| Compound | Space group | System | Method | Remark | Result |
|---|---|---|---|---|---|
| TiPtSTe3 | Pm | - | r2SCAN+D3(BJ) | - | density of states within about 0.2 eV of the Fermi level 0.145 states/eV per atom |
| Ge2 N1 Y4 | I4/mmm, No. 139 | - | r2SCAN-L | - | density of states within about 0.2 eV of the Fermi level 0.734 states/eV per atom |
| Ag1 Rh2 Zn3 | P4/mmm, No. 123 | - | SOGGA11 | - | density of states within about 0.2 eV of the Fermi level 0.263 states/eV per atom |
| Ir1 Te2 Tl1 | P-3m1, No. 164 | - | HSE06 | - | density of states within about 0.2 eV of the Fermi level 0.138 states/eV per atom; shear modulus (Hill average) 26.74 GPa; Young's modulus (Hill average) 69.04 GPa; elastic constant C11 114.5 GPa; elastic constant C12 45.80 GPa; elastic constant C13 31.67 GPa |
| Mo1 Pd4 | R-3m, No. 166 | (0001) in-plane biaxial strain of -0.75% | HSE06 | - | density of states within about 0.2 eV of the Fermi level 0.799 states/eV per atom; energy relative to the unstrained cell 2.007 meV/atom; mean in-plane stress, positive in tension -3.251 GPa |
| Ca2 Pd1 Sn3 | Cm, No. 8 | - | r²SCAN | - | density of states within about 0.2 eV of the Fermi level 0.376 states/eV per atom; Drude plasma energy (mean over directions) 3.061 eV; resistivity times mean free path, ρλ (mean over directions) 31.13 10⁻¹⁶ Ω m² |
| Mn1 Pt1 Te4 | P2/m, No. 10 | - | r2SCAN+rVV10+SOC | not the ground state | density of states within about 0.2 eV of the Fermi level 0.371 states/eV per atom; largest spin moment on one atom 3.781 μB; largest orbital moment on one atom, in size 0.028 μB |
| Pt1 Sr1 Zn1 | P4/nmm, No. 129 | - | rMS-RPBEl | - | density of states within about 0.2 eV of the Fermi level 0.344 states/eV per atom |
| Cu1 Pd3 | P63/mmc, No. 194 | - | LDA | - | density of states within about 0.2 eV of the Fermi level 1.032 states/eV per atom |
| Ga1 Hf2 N1 | R3m, No. 160 | at 7.5 GPa | SCAN | - | density of states within about 0.2 eV of the Fermi level 0.312 states/eV per atom; mean Fermi velocity 5.643 10⁵ m/s |
| YScAg4 | C2/m | - | optB86b-vdW | - | density of states within about 0.2 eV of the Fermi level 0.425 states/eV per atom |
| NbSi4C5 | I-4m2 | - | WC | - | density of states within about 0.2 eV of the Fermi level 0.290 states/eV per atom |
| Ag2 Al4 Cu1 Ir1 | P3m1, No. 156 | +0.8% uniaxial deformation along [11-20] | r²SCAN | - | density of states within about 0.2 eV of the Fermi level 0.225 states/eV per atom; energy relative to the unstrained cell 0.488 meV/atom; uniaxial stress, positive in tension 1.137 GPa |
| In1 Pd6 Sn1 | Fm-3m, No. 225 | - | HSE06 | - | density of states within about 0.2 eV of the Fermi level 0.365 states/eV per atom |
| Hf3 O1 Ta1 | Pm-3m, No. 221 | +3% uniaxial deformation along [110] | HSE06 | - | density of states within about 0.2 eV of the Fermi level 0.358 states/eV per atom; energy relative to the unstrained cell 12.43 meV/atom; uniaxial stress, positive in tension 7.329 GPa |
| Sc2ZrAg3 | P4/mmm | on the lattice of Sc2ZrPd3 | PBEsol | - | density of states within about 0.2 eV of the Fermi level 0.928 states/eV per atom; Drude plasma energy (mean over directions) 4.847 eV; Drude plasma energy (in the basal plane) 5.139 eV; Drude plasma energy (along c) 4.201 eV; resistivity times mean free path, ρλ (mean over directions) 8.941 10⁻¹⁶ Ω m²; resistivity times mean free path, ρλ (in the basal plane) 7.925 10⁻¹⁶ Ω m² |